Calculated properties

Calculations on the Nb–Te antisite pair in Nb3Te4 (space group P63/m) (charge: 0) with r2SCAN+rVV10 yield a formation energy of a pair of neighbouring anti-site defects of 5.66 eV. With r2SCAN+rVV10, we obtain for the Sn–W antisite pair in Sn3WO6 (space group C2/c) (charge: 0) (remark: ends as another defect, in which an exchanged atom lies far from the site that it was given) a formation energy of a pair of neighbouring anti-site defects of 3.28 eV. Calculations on the Sc–Y antisite pair in YScO3 (space group P63cm) (charge: 0) with DFT (r2SCAN) yield a formation energy of a pair of neighbouring anti-site defects of 0.96 eV. With DFT (r2SCAN), we obtain for the Ca–Cu antisite pair in CaCuSeF (space group P4/nmm) (charge: 0) (remark: ends as another defect, in which an exchanged atom lies far from the site that it was given) a formation energy of a pair of neighbouring anti-site defects of 3.78 eV. With DFT (r2SCAN), we obtain for the Pd–Se antisite pair in Pd7Se2 (space group P21/c) (charge: 0) a formation energy of a pair of neighbouring anti-site defects of 1.31 eV. Calculations on the Ag–In antisite pair in orthorhombic AgInS2 (charge: 0) with DFT (r2SCAN) yield a formation energy of a pair of neighbouring anti-site defects of 1.18 eV. With DFT (r2SCAN), we obtain for Ga and La on each other's sites in LaGa2 (space group P6/mmm) (charge: 0) (remark: ends as another defect, in which an exchanged atom lies far from the site that it was given) a formation energy of a pair of neighbouring anti-site defects of 4.51 eV. With DFT (r2SCAN), we obtain for the Si–V antisite pair in A15 V3Si (space group Pm-3n) (charge: 0) a formation energy of a pair of neighbouring anti-site defects of 1.49 eV. Calculations on the Pd–Sn antisite pair in PdSn (space group Pnma) (charge: 0) with DFT (r2SCAN) yield a formation energy of a pair of neighbouring anti-site defects of 2.20 eV. With DFT (r2SCAN), we obtain for the Co–Fe antisite pair in CoFeRh4S8 (space group F-43m) (charge: 0) a formation energy of a pair of neighbouring anti-site defects of 0.13 eV. With DFT (r2SCAN), we obtain for Ca and Cu on each other's sites in CaCu2O3 (space group Pmmn) (charge: 0) a formation energy of a pair of neighbouring anti-site defects of 1.37 eV. Calculations on the Dy–In antisite pair in Dy3InN (space group Pm-3m) (charge: 0) with DFT (r2SCAN) yield a formation energy of a pair of neighbouring anti-site defects of 5.80 eV. With DFT (r2SCAN), we obtain for the Al–Ga antisite pair in Co3GaAl2 (space group P4/mmm) (charge: 0) a formation energy of a pair of neighbouring anti-site defects of 0.01 eV. With DFT (r2SCAN), we obtain for the Ag–Zn antisite pair in Sr3Ag2Zn9 (space group Immm) (charge: 0) a formation energy of a pair of neighbouring anti-site defects of 0.03 eV. Calculations on Si and W on each other's sites in hexagonal WSi2 (space group P6222) (charge: 0) with DFT (r2SCAN) yield a formation energy of a pair of neighbouring anti-site defects of 4.65 eV. Calculations on the Al–Ca antisite pair in Ca3AlO (space group Pm-3m) (charge: 0) with DFT (r2SCAN) yield a formation energy of a pair of neighbouring anti-site defects of 3.17 eV.